DFT results

Within MACE-MPA-0 (machine-learned potential), the Ba-Cd-Cu compound Ba2CdCu (R3m) is found to have a min. optical phonon freq. at Γ (imag. as negative) of 49.83 1/cm. Within LDA, O4SiTi (Cmmm) (remark: without LO-TO splitting) is found to have a highest optical phonon frequency at Γ of 868 1/cm. AsLa2Ni2Si (P-6m2) was studied in PBEsol+DMFT, where its largest paramagnetic-state d-shell local moment at long times equals 0.076 μB, its highest instantaneous on-site magnetic moment of the d electrons equals 1.020 μB and its QP mass enhancement equals 1.198. Ga3NP2 (Imm2) (-0.8% biaxial strain in the (001) plane) was studied in PBEsol, where its strain-induced change in total energy equals 1.121 meV/atom and its mean in-plane stress σ_∥ (positive = tensile) equals -1.308 GPa. PdCuNiSn2 (P3m1) was studied in HSE06, where its theoretical electronic band gap equals 0.00 eV. magnesium beryllium zinc selenide (MgBeZnSe3) (P3m1) (+2.4% shear strain between [1-100] and [0001]) was studied in PBEsol, where its static dielectric constant equals 8.8. Within optB88-vdW, the Ta-Nb-Ir-Ni compound Ta2NbIrNi2 (I4mm) is found to have a density of states within about 0.4 eV of the Fermi energy of 0.919 states/eV per atom. CaHfSb (P4/nmm) was studied in r²SCAN+SOC, where its mean atomic volume equals 26.1 Å³ per atom. barium lutetium oxide (Ba2Lu2O5) (P4/mmm) was studied in r²SCAN-L, where its mean atomic volume equals 17.3 Å³ per atom. Within LDA, RbAg2Cl3 (Immm) is found to have a ΔE_f of -1.05 eV atom⁻¹. Ag2GeS4Sr (I222) was studied in HSE06, where its theoretical minimum vertical band gap equals 1.792 eV and its hole effective mass (harmonic mean over directions) equals 0.424 mₑ. Within PET-OMAD-S (machine-learned potential), AsHgI3Zn2 (Pm) (+2.4% biaxial strain in the (010) plane) (remark: without LO-TO splitting) is found to have a highest optical phonon frequency at Γ of 249 1/cm. the Ta-Mo-Au compound TaMoAu2 (Pmmm) was studied in MS1 (remark: doubtful: it includes the strain energy of another functional's geometry), where its ΔE_f equals 0.00 eV atom⁻¹. Within r2SCAN, gold tin bismuth antimonide (Au3Sn6BiSb2) (C2/m) (-0.75% uniaxial strain along [001]) is found to have a longest Sn bond length in the first coordination shell of 3.145 Å. B2BaHfO6 (R-3) (+2% uniaxial strain along [11-20], other dimensions held) was studied in HSE06 (remark: without LO-TO splitting), where its highest optical phonon frequency at Γ equals 1266 1/cm. the Pt-Pd-Au compound PtPd6Au (Fm-3m) was studied in EAM (force field), where its mean atomic volume equals 14.9 Å³ per atom. I2Mg2Se (P-3m1) (on the lattice of Mg2SeBr2) was studied in TM, where its theoretical minimum vertical band gap equals 3.436 eV. Within HSE06, BaRh2B2 (I4/mmm) (remark: doubtful: it includes the strain energy of another functional's geometry) is found to have a ΔE_f of -0.63 eV atom⁻¹. cadmium lead telluride (CdPbTe2) (R3m) was studied in vdW-DF2, where its ΔE_f equals -0.39 eV atom⁻¹. lithium strontium antimonide (LiSrSb) (P63/mmc) was studied in LDA, where its theoretical minimum vertical band gap equals 1.027 eV. Within HSE06, BaMgGe (P4/nmm) is found to have a density of states within about 0.4 eV of the Fermi energy of 0.082 states/eV per atom. Within HSE06, the Ba-In-Ga compound BaIn2Ga2 (I4/mmm) (at 2 GPa) is found to have a density of states within about 0.2 eV of the Fermi energy of 0.197 states/eV per atom. Within r2SCAN, AlPSeZn (R3m) (+2.4% biaxial strain in the (0001) plane) is found to have a strain perpendicular to the (0001) plane of -1.269 %. hafnium titanium sulfide (HfTi2S6) (R-3) was studied in PET-OMat-S+D3(BJ) (machine-learned potential), where its mean atomic volume equals 19.3 Å³ per atom. Within PBEsol, W2VSi6 (Fmmm) is found to have a min. optical phonon freq. at Γ (imag. as negative) of 131.0 1/cm, a λ of 0.190 and a mean free path of electrons at 300 K of 11.68 nm. Within PBEsol, Ti3C2Sn MAX phase (P63/mmc) is found to have a mean atomic volume of 13.0 Å³ per atom. Mg2SiGeSe6 (R3) was studied in PBEsol (remark: without LO-TO splitting), where its highest optical phonon frequency at Γ equals 339 1/cm. HgPSb (Cm) (+0.8% uniaxial strain along [010]) was studied in rVV10, where its mean atomic volume equals 29.2 Å³ per atom. Within PBEsol, the Y-Au compound YAu5 (P-62m) (remark: without LO-TO splitting) is found to have a highest optical phonon frequency at Γ of 178 1/cm. cadmium nitride (CdN2) (P6/mmm) was studied in PBEsol, where its min. optical phonon freq. at Γ (imag. as negative) equals 43.41 1/cm. Within PBEsol, ordered Cd0.75Zn0.25Se (Amm2) is found to have a ΔE_f of -0.58 eV atom⁻¹. the Ni-Au-Ag-In compound NiAuAgIn2 (P3m1) was studied in HSE06, where its ΔE_f equals -0.07 eV atom⁻¹.